{"formula": "bare RuO2(110)", "case": "reaction HfCl4 → HfCl3* + Cl* at a full inhibitor layer of aniline (bound by aniline → C6H6N* + H*; 1.7 per nm²), 1.18 nm² cell, gas at 10 Pa", "xc": "transition-state theory on r2SCAN+rVV10", "remark": "not checked against measurements; an unconfirmed saddle; r2SCAN+rVV10's magnetism here may be an artefact; the inhibitors move aside, over an unknown barrier; the product can fall back, so it assumes a further step that takes 1 s; with estimated vibrations", "base-10 logarithm of the per-site net rate in s⁻¹ at 150 °C, assuming no competing reactions": -1.1, "base-10 logarithm of the per-site net rate in s⁻¹ at 250 °C, assuming no competing reactions": -0.9, "base-10 logarithm of the per-site net rate in s⁻¹ at 350 °C, assuming no competing reactions": -0.7}
{"formula": "bare Cu(111)", "case": "reaction HfCp2Me2 → HfC11H13* + CH3* (HfCp2Me2 = bis(cyclopentadienyl)dimethylhafnium) at a full inhibitor layer of acetylacetone (enol) (bound by Hacac → C5H7O2* + ½ H2; 2.7 per nm²), less one molecule per cell,, 1.48 nm² cell, gas at 10 Pa", "xc": "transition-state theory on optB88-vdW//r2SCAN+rVV10", "remark": "not checked against measurements; a lower path may exist; from a constrained structure, not a true saddle; the inhibitors move aside, over an unknown barrier; the product can fall back, so it assumes a further step that takes 1 s; with estimated vibrations", "base-10 logarithm of the per-site net rate in s⁻¹ at 150 °C, assuming no competing reactions": -9.0, "base-10 logarithm of the per-site net rate in s⁻¹ at 250 °C, assuming no competing reactions": -10.0, "base-10 logarithm of the per-site net rate in s⁻¹ at 350 °C, assuming no competing reactions": -10.7}
{"formula": "amorphous Al2O3 with 7.2 OH per nm²", "case": "reaction O-H* + SiMe2Cl2 → O-SiMe2Cl* + HCl (SiMe2Cl2 = dichlorodimethylsilane), 1.11 nm² cell, gas at 10 Pa", "xc": "transition-state theory on ωB97M-V//r2SCAN+rVV10", "remark": "r2SCAN+rVV10 missed its lab check on sticking probabilities; a lower path may exist; an adduct forms first, over the path's highest saddle; one patch of a glass that a learned potential made; the adsorbed product is no minimum; the slab has a lower form", "base-10 logarithm of the per-site net rate in s⁻¹ at 150 °C, assuming no competing reactions": 1.4, "base-10 logarithm of the per-site net rate in s⁻¹ at 250 °C, assuming no competing reactions": 0.9, "base-10 logarithm of the per-site net rate in s⁻¹ at 350 °C, assuming no competing reactions": 0.6, "base-10 logarithm of the per-site net rate in s⁻¹ at 450 °C, assuming no competing reactions": 0.4}
{"formula": "bare TiN(100)", "case": "reaction [C6H6N]* + CCTBA → [C6H6N]Co2(CO)5(C6H10)* + CO (CCTBA = dicobalt hexacarbonyl tert-butylacetylene) at a full inhibitor layer of aniline (bound by aniline → C6H6N* + ½ H2; 4.5 per nm²), less one molecule per cell,, 1.78 nm² cell, gas at 10 Pa", "xc": "transition-state theory on r2SCAN+rVV10", "remark": "not checked against measurements; from a constrained structure, not a true saddle; the final products' energy is unknown; with estimated vibrations", "base-10 logarithm of the per-site net rate in s⁻¹ at 150 °C, assuming no competing reactions": -27.2, "base-10 logarithm of the per-site net rate in s⁻¹ at 250 °C, assuming no competing reactions": -22.4, "base-10 logarithm of the per-site net rate in s⁻¹ at 350 °C, assuming no competing reactions": -19.1}
{"formula": "distorted bare cubic TaN(100) surface", "case": "reaction RuCpEt(CO)2 → Ru(C5H5)(CO)2* + Et* (RuCpEt(CO)2 = dicarbonyl(cyclopentadienyl)(ethyl)ruthenium), 1.54 nm² surface unit cell, gas-phase pressure of 10 Pa", "xc": "transition-state theory on r2SCAN+rVV10", "remark": "this method missed its lab check on sticking probabilities; a structure isn't fully relaxed; the ideal slab's distortion is peculiar to this cell", "base-10 logarithm of the per-site net rate in s⁻¹ at 150 °C, assuming no competing reactions": 4.2, "base-10 logarithm of the per-site net rate in s⁻¹ at 250 °C, assuming no competing reactions": 4.2, "base-10 logarithm of the per-site net rate in s⁻¹ at 350 °C, assuming no competing reactions": 4.1, "base-10 logarithm of the per-site net rate in s⁻¹ at 450 °C, assuming no competing reactions": 4.1}
{"formula": "amorphous HfO2 surface with 6.7 F atoms per nm²", "case": "reaction F* + Hf(MeCp)2Me(OMe) → OMe* + Hf(MeCp)2MeF (Hf(MeCp)2Me(OMe) = methoxo(methyl)bis(methylcyclopentadienyl)hafnium), 1.19 nm² surface unit cell, gas-phase pressure of 10 Pa", "xc": "transition-state theory on rev-vdW-DF2//r2SCAN+rVV10", "remark": "this method missed its lab check on sticking probabilities; one patch of a glass that a learned potential made; the saddle may be that of another motion; the slab has a lower form", "base-10 logarithm of the per-site net rate in s⁻¹ at 150 °C, assuming no competing reactions": 2.9, "base-10 logarithm of the per-site net rate in s⁻¹ at 250 °C, assuming no competing reactions": 2.3, "base-10 logarithm of the per-site net rate in s⁻¹ at 350 °C, assuming no competing reactions": 1.2, "base-10 logarithm of the per-site net rate in s⁻¹ at 450 °C, assuming no competing reactions": 0.5}
{"formula": "clean (110) surface of tungsten", "case": "reaction [C4H9S]* + Mo(NtBu)2(NMe2)2 → NMe2* + [C4H9S]Mo(NtBu)2(NMe2) (Mo(NtBu)2(NMe2)2 = bis(tert-butylimido)bis(dimethylamido)molybdenum) at a full inhibitor layer of butanethiol (bound by BuSH → C4H9S* + ½ H2; 6.1 per nm²), less one molecule per cell,, 1.48 nm² surface unit cell, gas-phase pressure of 10 Pa", "xc": "transition-state theory on r2SCAN+rVV10", "remark": "not checked against measurements; from a constrained structure, not a true saddle; the final products' energy is unknown; the reference layer relaxed to a lower form; with estimated vibrations", "base-10 logarithm of the per-site net rate in s⁻¹ at 150 °C, assuming no competing reactions": -88.6, "base-10 logarithm of the per-site net rate in s⁻¹ at 250 °C, assuming no competing reactions": -72.9, "base-10 logarithm of the per-site net rate in s⁻¹ at 350 °C, assuming no competing reactions": -62.3}
{"formula": "bare Ru(0001)", "case": "reaction [C8H17S]* + Hf(NMe2)4 → NMe2* + [C8H17S]Hf(NMe2)3 (Hf(NMe2)4 = tetrakis(dimethylamido)hafnium) at a full inhibitor layer of 1-octanethiol (bound by OctSH → C8H17S* + ½ H2; 5.7 per nm²), 1.57 nm² cell, gas at 10 Pa", "xc": "transition-state theory on rev-vdW-DF2//r2SCAN+rVV10", "remark": "not checked against measurements; an inhibitor lifts off the surface, over an unknown barrier; from a constrained structure, not a true saddle; the final products' energy is unknown; with estimated vibrations", "base-10 logarithm of the per-site net rate in s⁻¹ at 150 °C, assuming no competing reactions": -106.5, "base-10 logarithm of the per-site net rate in s⁻¹ at 250 °C, assuming no competing reactions": -87.5, "base-10 logarithm of the per-site net rate in s⁻¹ at 350 °C, assuming no competing reactions": -74.5}
{"formula": "clean (0001) surface of cobalt", "case": "reaction C4H7O* + H2O → butanal + OH* at a full inhibitor layer of butanal (bound by butanal → C4H7O* + ½ H2; 6.1 per nm²), 1.47 nm² surface unit cell, gas-phase pressure of 10 Pa", "xc": "transition-state theory on r2SCAN+rVV10", "remark": "this method missed its lab check on layers' densities and losses; a higher saddle may lie on the way; other bonds change too", "base-10 logarithm of the per-site net rate in s⁻¹ at 150 °C, assuming no competing reactions": -13.5, "base-10 logarithm of the per-site net rate in s⁻¹ at 250 °C, assuming no competing reactions": -10.9, "base-10 logarithm of the per-site net rate in s⁻¹ at 350 °C, assuming no competing reactions": -9.0, "base-10 logarithm of the per-site net rate in s⁻¹ at 450 °C, assuming no competing reactions": -7.7}
{"formula": "amorphous WO3 with 4.1 OH per nm² (a model of tungsten's native oxide)", "case": "reaction O-H* + Mo(cht)(CO)3 → O-Mo(CO)3(cht·H)* (Mo(cht)(CO)3 = tricarbonyl(cycloheptatriene)molybdenum), 1.46 nm² cell, gas at 10 Pa", "xc": "transition-state theory on rev-vdW-DF2//r2SCAN+rVV10", "remark": "this method missed its lab check on sticking probabilities; a lower path may exist; one patch of a glass that a learned potential made; the product can fall back, so it assumes a further step that takes 1 s", "base-10 logarithm of the per-site net rate in s⁻¹ at 150 °C, assuming no competing reactions": -4.9, "base-10 logarithm of the per-site net rate in s⁻¹ at 250 °C, assuming no competing reactions": -7.0, "base-10 logarithm of the per-site net rate in s⁻¹ at 350 °C, assuming no competing reactions": -8.3, "base-10 logarithm of the per-site net rate in s⁻¹ at 450 °C, assuming no competing reactions": -9.3}
{"formula": "clean TiSi2(001) with the C54 structure", "case": "reaction Ru(PhEt)(Et-chd) → C16H21Ru* + H* (by C-H scission, with further changes of bonds; Ru(PhEt)(Et-chd) = (1-ethyl-1,4-cyclohexadiene)(ethylbenzene)ruthenium), 1.57 nm² surface unit cell, gas-phase pressure of 10 Pa", "xc": "transition-state theory on r2SCAN+rVV10", "remark": "this method missed its lab check on sticking probabilities; a lower path may exist; assumes that the H is carried off; crowded by its periodic images; other bonds change too; the adsorbed molecule has a nearly broken bond; the slab has a lower form", "base-10 logarithm of the per-site net rate in s⁻¹ at 150 °C, assuming no competing reactions": 4.0, "base-10 logarithm of the per-site net rate in s⁻¹ at 250 °C, assuming no competing reactions": 4.1, "base-10 logarithm of the per-site net rate in s⁻¹ at 350 °C, assuming no competing reactions": 4.1, "base-10 logarithm of the per-site net rate in s⁻¹ at 450 °C, assuming no competing reactions": 4.0}
{"formula": "NH2/NH-terminated amorphous Si3N4 (4.3 NH2/nm², 4.3 NH/nm²)", "case": "reaction N-[C6H12BO2]* + HfCl4 → N-HfCl3* + [C6H12BO2]Cl at a full inhibitor layer of pinacolborane (bound by HBpin + H* → BC6H12O2* + H2; 1.7 per nm²), less one molecule per cell,, 1.16 nm² surface unit cell, gas-phase pressure of 10 Pa", "xc": "transition-state theory on rev-vdW-DF2//r2SCAN+rVV10", "remark": "not checked against measurements; its edge-sharing tetrahedra may be unusually reactive; one patch of a glass that a learned potential made; the slab has a lower form; with estimated vibrations", "base-10 logarithm of the per-site net rate in s⁻¹ at 150 °C, assuming no competing reactions": -15.1, "base-10 logarithm of the per-site net rate in s⁻¹ at 250 °C, assuming no competing reactions": -9.7, "base-10 logarithm of the per-site net rate in s⁻¹ at 350 °C, assuming no competing reactions": -6.7}
{"formula": "hydroxylated (0001) surface of wurtzite ZnO with 5.6 bridging OH groups per nm²", "case": "reaction C4H9S* → C4H8 + SH* at a full inhibitor layer of butanethiol (bound by BuSH + OH* → C4H9S* + H2O; 5.5 per nm²), 1.44 nm² supercell", "xc": "transition-state theory on ωB97M-V//r2SCAN+rVV10", "remark": "r2SCAN+rVV10 missed its lab check on layers' densities and losses; the polar slab has an unscreened field", "base-10 logarithm of the per-site net rate in s⁻¹ at 150 °C, assuming no competing reactions": -20.3, "base-10 logarithm of the per-site net rate in s⁻¹ at 250 °C, assuming no competing reactions": -13.7, "base-10 logarithm of the per-site net rate in s⁻¹ at 350 °C, assuming no competing reactions": -9.2, "base-10 logarithm of the per-site net rate in s⁻¹ at 450 °C, assuming no competing reactions": -6.0}
{"formula": "non-crystalline SiO2 with 4.1 surface OH groups per square nanometer", "case": "reaction CoCp(CO)2 → Co(C5H5)(CO)* + CO (CoCp(CO)2 = dicarbonyl(cyclopentadienyl)cobalt) at a full inhibitor layer of acetic acid (bound by AcOH + OH* → C2H3O2* + H2O; 3.4 per nm²), 1.45 nm² surface unit cell, gas-phase pressure of 10 Pa", "xc": "transition-state theory on ωB97M-V//r2SCAN+rVV10", "remark": "not checked against measurements; from a constrained structure, not a true saddle; one patch of a glass that a learned potential made; the slab has a lower form; with estimated vibrations", "base-10 logarithm of the per-site net rate in s⁻¹ at 150 °C, assuming no competing reactions": -15.1, "base-10 logarithm of the per-site net rate in s⁻¹ at 250 °C, assuming no competing reactions": -12.2, "base-10 logarithm of the per-site net rate in s⁻¹ at 350 °C, assuming no competing reactions": -10.3}
{"formula": "a-Si2N2O with NH2, OH and NH surface densities of 1.7, 3.4 and 3.4 nm⁻²", "case": "reaction O-H* + Ru(EtCp)2 → O-Ru(EtCp)* + EtCpH (Ru(EtCp)2 = bis(ethylcyclopentadienyl)ruthenium) at a full inhibitor layer of (dimethylamino)trimethylsilane (bound by SiMe3(NMe2) + H* → SiC3H9* + C2H7N; 2.5 per nm²), less one molecule per cell,, 1.18 nm² surface unit cell, gas-phase pressure of 10 Pa", "xc": "transition-state theory on r2SCAN+rVV10", "remark": "not checked against measurements; its edge-sharing tetrahedra may be unusually reactive; one patch of a glass that a learned potential made; the slab has a lower form; with estimated vibrations", "base-10 logarithm of the per-site net rate in s⁻¹ at 150 °C, assuming no competing reactions": -24.8, "base-10 logarithm of the per-site net rate in s⁻¹ at 250 °C, assuming no competing reactions": -20.4, "base-10 logarithm of the per-site net rate in s⁻¹ at 350 °C, assuming no competing reactions": -17.3}
{"formula": "clean (111) surface of rhodium", "case": "reaction MoO2Cl2 → MoOCl2* + O* at a full inhibitor layer of aniline (bound by aniline → C6H6N* + ½ H2; 3.0 per nm²), 0.99 nm² surface unit cell, gas-phase pressure of 10 Pa", "xc": "transition-state theory on r2SCAN+rVV10", "remark": "not checked against measurements; an unconfirmed saddle; r2SCAN+rVV10's magnetism here may be an artefact; the product can fall back, so it assumes a further step that takes 1 s; with estimated vibrations", "base-10 logarithm of the per-site net rate in s⁻¹ at 250 °C, assuming no competing reactions": -10.8, "base-10 logarithm of the per-site net rate in s⁻¹ at 400 °C, assuming no competing reactions": -11.4, "base-10 logarithm of the per-site net rate in s⁻¹ at 550 °C, assuming no competing reactions": -11.7}
{"formula": "non-crystalline Ta2O5 with 4.7 surface OH groups per square nanometer", "case": "reaction MoCl5 → MoCl4* + Cl* at a full inhibitor layer of trimethoxy(propyl)silane (bound by Si(nPr)(OMe)3 + H* → SiC5H13O2* + CH4O; 1.6 per nm²), 1.27 nm² surface unit cell, gas-phase pressure of 10 Pa", "xc": "transition-state theory on optB88-vdW//r2SCAN+rVV10", "remark": "not checked against measurements; from a constrained structure, not a true saddle; in the adsorbed product the ligand only bridges to the surface; no saddle was found; one patch of a glass that a learned potential made; the product can fall back, so it assumes a further step that takes 1 s; the slab has a lower form; with estimated vibrations", "base-10 logarithm of the per-site net rate in s⁻¹ at 250 °C, assuming no competing reactions": -2.0, "base-10 logarithm of the per-site net rate in s⁻¹ at 400 °C, assuming no competing reactions": -4.6, "base-10 logarithm of the per-site net rate in s⁻¹ at 550 °C, assuming no competing reactions": -6.2}
{"formula": "(2×1)-O/Mo(110) with 1/2 ML of O at 3-fold sites", "case": "reaction MoCl5 → MoCl4* + Cl*, 1.12 nm² surface unit cell, gas-phase pressure of 10 Pa", "xc": "transition-state theory on r2SCAN+rVV10", "remark": "this method missed its lab check on sticking probabilities; a higher saddle may lie on the way; an upper limit; includes a rearrangement of the surface; no saddle was found; the adsorbed molecule has a nearly broken bond", "base-10 logarithm of the per-site net rate in s⁻¹ at 150 °C, assuming no competing reactions": 4.2, "base-10 logarithm of the per-site net rate in s⁻¹ at 250 °C, assuming no competing reactions": 4.1, "base-10 logarithm of the per-site net rate in s⁻¹ at 350 °C, assuming no competing reactions": 4.1, "base-10 logarithm of the per-site net rate in s⁻¹ at 450 °C, assuming no competing reactions": 4.1}
{"formula": "Si(100)-(2×1), with one Cl on each dimer atom", "case": "reaction MoOCl4 → MoOCl4 (which only trades Cl with the surface, and is left with no bond to it), 1.18 nm² cell, gas at 10 Pa", "xc": "transition-state theory on optB88-vdW//r2SCAN+rVV10", "remark": "r2SCAN+rVV10 missed its lab check on sticking probabilities; a product has no bond to the surface, and might desorb; the product can fall back, so it assumes a further step that takes 1 s; the saddle covers only part of the step", "base-10 logarithm of the per-site net rate in s⁻¹ at 150 °C, assuming no competing reactions": -8.8, "base-10 logarithm of the per-site net rate in s⁻¹ at 250 °C, assuming no competing reactions": -9.5, "base-10 logarithm of the per-site net rate in s⁻¹ at 350 °C, assuming no competing reactions": -10.0, "base-10 logarithm of the per-site net rate in s⁻¹ at 450 °C, assuming no competing reactions": -10.3}
{"formula": "clean (111) surface of platinum", "case": "reaction [C5H4N]* + Ru(tmm)(CO)3 → [C5H4N]Ru(tmm)(CO)2* + CO (Ru(tmm)(CO)3 = tricarbonyl(trimethylenemethane)ruthenium) at a full inhibitor layer of pyridine (bound by pyridine → C5H4N* + ½ H2; 4.2 per nm²), 1.67 nm² surface unit cell, gas-phase pressure of 10 Pa", "xc": "transition-state theory on optB88-vdW//r2SCAN+rVV10", "remark": "not checked against measurements; a structure isn't fully relaxed; from a constrained structure, not a true saddle; other bonds change too; the final products' energy is unknown; the top may be a constrained point on the way into the layer; with estimated vibrations", "base-10 logarithm of the per-site net rate in s⁻¹ at 150 °C, assuming no competing reactions": -31.1, "base-10 logarithm of the per-site net rate in s⁻¹ at 250 °C, assuming no competing reactions": -25.5, "base-10 logarithm of the per-site net rate in s⁻¹ at 350 °C, assuming no competing reactions": -21.7}
{"formula": "amorphous MoO3 with 4.1 OH per nm² (a model of molybdenum's native oxide)", "case": "reaction O-H* + Ru(tmm)(CO)3 → O-Ru(CO)3(tmm·H)* (Ru(tmm)(CO)3 = tricarbonyl(trimethylenemethane)ruthenium) at a full inhibitor layer of aniline (bound by aniline + OH* → C6H6N* + H2O; 2.7 per nm²), less one molecule per cell,, 1.46 nm² cell, gas at 10 Pa", "xc": "transition-state theory on r2SCAN+rVV10", "remark": "not checked against measurements; a structure isn't fully relaxed; from a constrained structure, not a true saddle; one patch of a glass that a learned potential made; the product can fall back, so it assumes a further step that takes 1 s; with estimated vibrations", "base-10 logarithm of the per-site net rate in s⁻¹ at 150 °C, assuming no competing reactions": -7.5, "base-10 logarithm of the per-site net rate in s⁻¹ at 250 °C, assuming no competing reactions": -8.6, "base-10 logarithm of the per-site net rate in s⁻¹ at 350 °C, assuming no competing reactions": -9.4}
{"formula": "wurtzite CoO(0001) with 5.7 bridging OH per nm² (a model of native cobalt oxide)", "case": "reaction O-[C6H11]* + MoCl5 → O-MoCl4* + [C6H11]Cl* at a full inhibitor layer of 3-hexyne (bound by hexyne + H* → C6H11*; 2.8 per nm²), less one molecule per cell,, 1.40 nm² surface unit cell, gas-phase pressure of 10 Pa", "xc": "transition-state theory on rev-vdW-DF2//r2SCAN+rVV10", "remark": "not checked against measurements; an unconfirmed saddle; its electronic state is in doubt; other bonds change too; this method nearly closes the oxide's gap; with estimated vibrations", "base-10 logarithm of the per-site net rate in s⁻¹ at 250 °C, assuming no competing reactions": -8.8, "base-10 logarithm of the per-site net rate in s⁻¹ at 400 °C, assuming no competing reactions": -3.9, "base-10 logarithm of the per-site net rate in s⁻¹ at 550 °C, assuming no competing reactions": -0.8}
{"formula": "hydroxylated monoclinic ZrO2(-111), with 4.5 bridging OH per nm², carrying the product of O-H* + Mo(MeCp)(CO)2(NO) → O-Mo(CO)2(NO)* + MeCpH", "case": "reaction Mo(CO)2(NO)* + H2 → MoH(CO)2(NO)* + H* (with that H on an atom that held the fragment), 1.33 nm² surface unit cell, gas-phase pressure of 10 Pa", "xc": "transition-state theory on HSE06-D3(BJ)//r2SCAN+rVV10", "remark": "not checked against measurements; the product can fall back, so it assumes a further step that takes 1 s; the reference surface relaxed to a lower form", "base-10 logarithm of the per-site net rate in s⁻¹ at 150 °C, assuming no competing reactions": -2.0, "base-10 logarithm of the per-site net rate in s⁻¹ at 250 °C, assuming no competing reactions": -1.3, "base-10 logarithm of the per-site net rate in s⁻¹ at 350 °C, assuming no competing reactions": -2.4, "base-10 logarithm of the per-site net rate in s⁻¹ at 450 °C, assuming no competing reactions": -3.5}
{"formula": "Cu2O(100), 5.6 bridging OH per nm², as native-oxide model for Cu, with O-WF5* from WF6 + O-H* → O-WF5* + HF", "case": "reaction WF5* + H2 → WHF4* + HF, 1.43 nm² surface unit cell, gas-phase pressure of 10 Pa", "xc": "transition-state theory on optB88-vdW//r2SCAN+rVV10", "remark": "not checked against measurements; the path was followed in a higher electronic state", "base-10 logarithm of the per-site net rate in s⁻¹ at 150 °C, assuming no competing reactions": -17.1, "base-10 logarithm of the per-site net rate in s⁻¹ at 250 °C, assuming no competing reactions": -13.4, "base-10 logarithm of the per-site net rate in s⁻¹ at 350 °C, assuming no competing reactions": -10.9, "base-10 logarithm of the per-site net rate in s⁻¹ at 450 °C, assuming no competing reactions": -9.1}